Simulation summary

Au2Ir2Te5 [#160] / r2SCAN+rVV10 / atomic volume: 24.0 Å3/atom
InHf3N5 [#12] / r2SCAN / formation energy: -1.36 eV per atom